{"formula": "gaseous NiO(OH)⁺", "case": "quintet, cation of: hydroxooxonickel", "xc": "PBE0-D3(BJ)//ωB97X-D3(BJ)", "remark": "the singlet is spin-contaminated, so the true gap may differ much; a ground state's spin is unsure", "E(singlet) − E(quintet) [eV]": 0.07}
{"formula": "gaseous Ru(NH2)⁺", "case": "quintet, cation of: amidoruthenium", "xc": "PBE0-D3(BJ)//ωB97X-D3(BJ)", "remark": "the singlet is spin-contaminated, so the true gap may differ much", "E(singlet) − E(quintet) [eV]": 0.54}
{"formula": "gaseous NbI2⁻", "case": "quintet, anion of: niobium diiodide", "xc": "r2SCAN-D4//ωB97X-D3(BJ)", "remark": "the singlet is spin-contaminated, so the true gap may differ much", "E(singlet) − E(quintet) [eV]": 0.77}
{"formula": "gaseous MoSCl⁻", "case": "quintet, anion of: chlorosulfidomolybdenum", "xc": "PBE0-D3(BJ)//ωB97X-D3(BJ)", "remark": "the singlet is spin-contaminated, so the true gap may differ much", "E(singlet) − E(quintet) [eV]": 0.81}
{"formula": "gaseous CoO2⁻", "case": "quintet, anion of: cobalt dioxide", "xc": "PBE0-D3(BJ)//ωB97X-D3(BJ)", "remark": "the singlet is spin-contaminated, so the true gap may differ much", "E(singlet) − E(quintet) [eV]": 0.51}